{"compound": "F_O defect in melt-quenched amorphous InGaZnO4 (quench rate: 3 K/ps)", "system": "O site, defect-free cell: d(O–Ga) = 1.90 Å, d(O–Zn) = 1.92, 2.01 Å, d(O–In) = 2.30 Å", "method": "HISS", "remark": "a learned potential made the glass; not checked against measurements; one site in one model; a lower form of another sort isn't counted", "transition level ε(+1/-1) measured down from the CBM [eV]": -0.92}